F-43m CdSe(110) on F-43m CdS(110) | r2SCAN+rVV10 | valence offset (film less substrate): 0.53 eV
Zn3Mo2O9(001) (P21/m)/RuAl2(001) (Fddd) stack | r2SCAN+rVV10 with HSE06 band edges | valence offset (film less substrate): -2.99 eV | conduction offset (film less substrate): 0.82 eV
ZnGeAs2(110) (I-42d)/AlAs(110) (F-43m) stack | r2SCAN+rVV10 with HSE06 band edges (remark: not checked against measurements) | valence offset (film less substrate): 0.70 eV | conduction offset (film less substrate): -0.26 eV
Ga2AsP(100) (P-4m2) [zincblende (110)]/ZnGeP2(110) (I-42d) stack | r2SCAN+rVV10 with HSE06 band edges (remark: not checked against measurements) | valence offset (film less substrate): 0.23 eV | conduction offset (film less substrate): 0.12 eV
AlSb(110) (F-43m)/InAs(110) (F-43m) stack | r2SCAN+rVV10 | valence offset (film less substrate): 0.29 eV [measured: the interface of AlSb with InAs: valence band offset 0.13 eV (in size)]
As2Te3(001) (C2/m)/Li2CeP2(0001) (P-3m1) stack | r2SCAN+rVV10 with HSE06 band edges | valence offset (film less substrate): 0.17 eV | conduction offset (film less substrate): -0.60 eV
SnS2(0001) (P-3m1)/CdSe(10-10) (P63mc) stack | r2SCAN+rVV10 with HSE06 band edges | valence offset (film less substrate): -1.15 eV | conduction offset (film less substrate): -0.32 eV
P21/c NdCuS2(001) on P63mc CdS(11-20) | r2SCAN+rVV10 with HSE06 band edges (remark: 4f levels left out) | valence offset (film less substrate): 1.03 eV | conduction offset (film less substrate): 0.91 eV